Calculated properties

Formula & Space group & Theory & Result \\
\hline
manganese iron vanadium oxide (Mn$_{3}$Fe$_{4}$V$_{6}$O$_{24}$) & P$\bar{1}$ & r²SCAN+U & mean Bader basin volume (Mn) 11.1 Å³; mean Bader basin volume (Fe) 7.7 Å³; mean Bader basin volume (V) 7.4 Å³; mean Bader basin volume (O) 14.8 Å³ \\
Sc8CoPt2 & C2/m & r2SCAN & states at the Fermi level 0.81 per eV per atom \\
MnPtZn intermetallic & Imm2 & r2SCAN & states at the Fermi level 0.35 per eV per atom \\
lanthanum cobalt nickel arsenide (La$_{2}$CoNi$_{3}$As$_{4}$) & P$\bar{4}$m2 & r2SCAN & bulk modulus 120 GPa \\